Computed values

Q: What does rVV10 give for TeSbI [P21/m]?
A: The highest zone-centre vibration of the computed cell is 162.9 cm⁻¹.

Task: estimate the PET-OMat-S (machine-learned potential) result for In$_2$HfBr$_2$I$_4$ [C2/m].
Answer: lowest optical phonon at the zone centre (negative if imaginary) 11.52 cm⁻¹

Task: estimate the PET-OMAD-S (machine-learned potential) result for PtCd$_3$ [P4/mmm] (remark: without LO-TO splitting).
Answer: top optical phonon 154 cm-1

Q: What does PET-OMat-S (machine-learned potential) give for Cd$_2$HgZn$_3$Se$_6$ [P3m1]?
A: The shear modulus (Hill average) is 19.66 GPa, the Young's modulus (Hill average) is 51.87 GPa, the elastic constant C11 is 72.93 GPa, the elastic constant C12 is 36.41 GPa, the elastic constant C13 is 30.05 GPa and the elastic constant C33 is 92.37 GPa.

Task: estimate the SevenNet-l3i5 (machine-learned potential) result for Heusler MnCo2Sb [Fm-3m] (remark: without LO-TO splitting).
Answer: top optical phonon 213 cm-1

Task: estimate the DFT (PBEsol) result for SrIrZnGa [R3m] (remark: doubtful).
Answer: Drude plasma energy (along c) 1.988 eV and resistivity times mean free path, ρλ (along c) 43.31 10⁻¹⁶ Ω m²

Task: estimate the DFT (r2SCAN) result for Hf$_3$CN$_2$ [Immm].
Answer: density 13.39 g/cm³, mean distance to the nearest neighbour 2.270 Å, lattice constant a 3.230 Å, lattice constant b 4.556 Å, lattice constant c 9.704 Å and mean distance from the C site to its 6 nearest neighbours 2.267 Å

Q: What does LDA+U give for SrCuCl$_4$ [I4/mcm] (remark: not the ground state)?
A: The largest spin moment on one atom is 0.533 μB.